MgScNi, (001) thin film, about 8 Å thick (on the ordered crystal's own axes), with In for the outermost Mg | LDA | electron work function: 4.00 eV
Sr₂Pd₃Ge (#166) | MVS | density of states N(E) averaged over approximately EF ± 0.4 eV: 0.399 states/eV per atom
CuAgTlAlS4 (I-4) | PBEsol | compression modulus: 70 GPa
VGa₂Al₈ (#2) | r2SCAN (remark: doubtful: it includes the strain energy of another functional's geometry) | ΔEf: -0.05 eV atom⁻¹
CsKNa2Te2 (P-3m1), (10-10) surface, 9.3 Å film | HSE06 | calculated band gap: 1.97 eV
Zr₃Hf₃GeSi₂ (#189) | r2SCAN | mass per unit volume: 8.896 g/cm^3 | average nearest-neighbor distance ⟨dNN⟩: 2.770 Å | lattice constant a: 7.331 Å | unit cell dimension c: 3.761 Å | average distance from Hf to its 12 nearest neighbors: 3.040 Å
Y6In5Ga (Cmmm), (100) surface, 7.8 Å film | LDA (remark: doubtful: it includes the strain energy of another functional's geometry) | specific surface energy: 1.18 J/m2
Ca₂SnTe₃ (#164), (112̄0) slab, 11.1 Å film | HSE06 | specific surface energy: 0.52 J/m2
chalcopyrite CdSiSb₂, (110) slab, 9.0 Å film | HISS | IP: 5.23 eV
BaPdSbO₆ (#149) | PBEsol | elastic stiffness c33: 105.8 GPa | elastic stiffness c44: 33.02 GPa | νH: 0.332 | polycrystalline P-wave velocity: 5.004 km/s | polycrystalline transverse sound velocity: 2.509 km/s | elastic-constant Debye temperature TD: 337.3 K
Ti4Ta2C5 (C2/m), (110) surface, 8.8 Å film | v2-sregTM | electron work function: 3.15 eV
Hf3ZrS5Te3 (P3m1), Bi substituting for Te (site 3 of 3), 1 in 12 | rVV10 | density of states N(E) averaged over approximately EF ± 0.4 eV: 0.275 states/eV per atom
ZrTiN (#31), (100) slab, 4.7 Å film | PBEsol | specific surface energy: 2.49 J/m2
BaYZn2Ge2, (11-20) film, about 8 Å thick (on the ordered crystal's own axes) | PBEsol | density of states N(E) averaged over approximately EF ± 0.2 eV: 0.693 states/eV per atom
Ga7Al7O12F2 (R-3), far pair | SevenNet-l3i5 (machine-learned potential) | defect–defect interaction energy (negative if attractive): 0.412 eV
CaSnTeO₆ (#149), (112̄0) slab, 10.6 Å film | r2SCAN+D3(BJ)-ATM (remark: doubtful: it includes the strain energy of another functional's geometry) | specific surface energy: 1.60 J/m2